First-principles data

r²SCAN predicts that orthorhombic neodymium nickel silicide NdNiSi$_{2}$ in Cmcm, #63 has a shear modulus of 74 GPa and a Young's modulus of 185 GPa. r2SCAN+rVV10 predicts that Tm3NiRhIn4 in P-6, hexagonal has a shear modulus of 43 GPa and a Young's modulus of 112 GPa. r²SCAN gives CsTlO2 in P63/mmc a shear modulus of 22 GPa and a Young's modulus of 60 GPa. r²SCAN gives chalcopyrite GaAs$_{0.5}$P$_{0.5}$ in I$\bar{4}$2d, #122 a shear modulus of 53 GPa and a Young's modulus of 130 GPa. GGA-PBEsol predicts that hexagonal Sr-Cu-Bi compound SrCuBi in P6$_{3}$/mmc, #194 has a shear modulus of 31 GPa and a Young's modulus of 76 GPa. r²SCAN gives tetragonal Ti-Pd compound Ti$_{3}$Pd$_{2}$ in I4/mmm, #139 a shear modulus of 53 GPa and a Young's modulus of 142 GPa. r2SCAN+rVV10 predicts that Ca2Al3O6F in P-1 has a shear modulus of 49 GPa and a Young's modulus of 126 GPa. r2SCAN+rVV10 predicts that GeNb2O6 in Cc has a shear modulus of 63 GPa and a Young's modulus of 160 GPa. r²SCAN predicts that monoclinic sodium niobium selenide NaNb$_{5}$Se$_{8}$ in C2/m, #12 has a shear modulus of 35 GPa and a Young's modulus of 91 GPa. r2SCAN+rVV10 predicts that Rb2Sn2S3 in P21/c has a shear modulus of 9 GPa and a Young's modulus of 23 GPa. r²SCAN gives trigonal scandium zirconium nitride ScZr$_{2}$N$_{3}$ in P$\bar{3}$m1, #164 a shear modulus of 169 GPa and a Young's modulus of 412 GPa. r2SCAN+rVV10 gives monoclinic Ge$_{2}$S$_{3}$ in C2/m, #12 a shear modulus of 7 GPa and a Young's modulus of 18 GPa. Measurements on Ge2S3 (amorphous) find a shear modulus of 10.46 GPa (glass, listed for glass transition range).